Computed values

| crystal | symmetry | functional | DOS at the Fermi level [per eV per atom] |
|---|---|---|---|
| CaPd4Zn2 | Fmmm | r²SCAN | 0.27 |
| Ca4Ir7As6 | Im-3m, cubic | r²SCAN | 0.45 |
| CaY3Ru | C2/m | r²SCAN | 0.72 |
| La5Ag2Zn | I4/mcm | r²SCAN | 1.18 |
| Ca2IrAgC | P4/mmm, tetragonal | r²SCAN | 0.32 |
| LaRh2SnSb | P4/nmm, tetragonal | r²SCAN | 0.53 |
| LaNiAl3 | I4mm | r²SCAN | 0.52 |
| Sr2PdO4 | I4/mmm | r²SCAN | 0.38 |
| Cu2TiIn | P6_3/mmc, hexagonal | r²SCAN | 0.40 |
| Gd3Pt2Tl3 | P-62m, hexagonal | r²SCAN | 0.52 |
| Sc2RuCu | P4/mmm | r²SCAN | 0.60 |
| Cu3SiO4 | I-42m, tetragonal | r²SCAN | 0.61 |